MACE-MPA-0 (machine-learned potential) run on C4Hf4Nb (No. 87), neutral carbon monovacancy (V_C), relative to the pure elements, supercell of 36 atoms finished: formation enthalpy = 2.1 eV
DFT (LDA) run on CN3Nb2Ti2 (No. 123), neutral antisite niobium on the titanium sublattice (Nb_Ti) (next to 6 N), relative to the pure elements, supercell of 32 atoms (remark: doubtful: it includes the strain energy of another functional's geometry) finished: formation enthalpy = 1.3 eV